r2SCAN+rVV10 on r2SCAN geometries run on Ir in Fm-3m, brittle cleavage along a (111) sheet of Be solutes occupying Ir lattice sites, 3.91 Be per nm² or 1 per 4 primitive cells of the plane, neutral cell, cut between atomic planes 2.22 Å apart (remark: the same calculation in r2SCAN missed its lab check) finished: change in the relaxed work of separation per Be atom (its segregation energy from the crystal to the new surface, negative if it embrittles) = 0.08 eV, relative change in the relaxed work of separation (from the pure crystal's) = 0.8 %